DFT results

Q: What does PBE0 give for zincblende gallium(III) antimonide?
A: The theoretical band gap Eg is 0.96 eV.
Experiment gives it a band gap of 0.72 eV (sphalerite).

Task: estimate the LAK result for Al₂NP (R3m, rhombohedral) (ε_[11̄00] = +2%, uniaxial) (remark: doubtful: so small a gap may close between the k-points).
Answer: theoretical band gap Eg 0.05 eV

Q: What does rev-vdW-DF2 give for TaMo₇ (C2/m, monoclinic) (at 8 GPa)?
A: The theoretical band gap Eg is 0.00 eV.

Q: What does HSE06@PBE give for aragonite calcium carbonate (Pnma, orthorhombic)?
A: The theoretical band gap Eg is 6.27 eV.